DFT results

We ran HSE06 on the potassium lithium vanadium chloride KLiVCl<sub>6</sub> (No. 5) and found that its calculated lowest direct bandgap is 2.40 eV.
We ran r²SCAN on the silver aluminum fluoride AgAlF<sub>5</sub> (No. 71) and found that its electron band mass is 8.10 m_e.
When ScMn2SiC (Cmcm) is calculated with r²SCAN, the plasma frequency ω<sub>p</sub> is 2.94 eV, the Fermi velocity v<sub>F</sub> (rms) is 3.24 ×10⁵ m/s, the product of resistivity and mean free path is 19.5 ×10⁻¹⁶ Ω m², the min. plasma freq. is 2.41 eV, the largest principal plasma frequency is 3.22 eV and the ρλ product along the best axis is 16.8 ×10⁻¹⁶ Ω m².
When V<sub>13</sub>Mo<sub>2</sub> intermetallic (No. 2) is calculated with r²SCAN, the elastic constant C<sub>11</sub> is 253 GPa, the elastic constant C<sub>12</sub> is 116 GPa, the elastic constant C<sub>13</sub> is 127 GPa, the elastic constant C<sub>22</sub> is 254 GPa, the elastic constant C<sub>23</sub> is 134 GPa and the elastic constant C<sub>33</sub> is 234 GPa.
We ran HSE06 on the cesium rubidium thallium bromide CsRb<sub>2</sub>TlBr<sub>4</sub> (No. 10) and found that its calculated lowest direct bandgap is 4.73 eV, its calculated E<sub>gap</sub> with SO coupling is 4.42 eV and its calculated minimum direct band gap with spin-orbit coupling is 4.46 eV.
We ran r²SCAN+rVV10 on Pa<sub>2</sub>O<sub>2</sub>Cl<sub>5</sub> (No. 65) and found that its n(Pa 6d) per atom summed over filled states is 1.6, its occupied Pa 6d band center relative to the valence band maximum is -5.55 eV, its n(Pa 5f) per atom summed over filled states is 1.6, its occupied Pa 5f band center relative to the valence band maximum is -3.28 eV, its n(O 2p) per atom summed over filled states is 4.4 and its occupied O 2p band center relative to the valence band maximum is -5.26 eV.
We ran r²SCAN on Ag6HgF8 (R-3) and found that its electron DOS effective mass is 0.44 m_e, its electron effective density of states (Nc) at 300 K is 7.2e+18 cm⁻³, its energy separation to the next conduction band is 3.89 eV, its hole effective mass is 11 m_e, its m<sub>dh</sub>* is 22 m_e and its N<sub>v</sub> at 300 K is 2.6e+21 cm⁻³.
We ran r²SCAN+rVV10 on Li3VO4·8H2O (Pc) and found that its E<sub>f</sub> is -1.4 eV/atom.